Calculated properties

- MgZnBiSbN4 (space group Pc): WC (remark: doubtful: the k-points may have missed a band edge, or a crossing of bands) computed lowest direct bandgap 1.470 eV
- Sc2In2AlN5 (space group R3m): DFT (r2SCAN) theoretical density 6.117 g/cc, mean nearest-neighbor separation 2.224 Å, lattice constant a 3.175 Å, unit-cell parameter c 38.86 Å, average Al-site bond length (6 nearest neighbors) 2.142 Å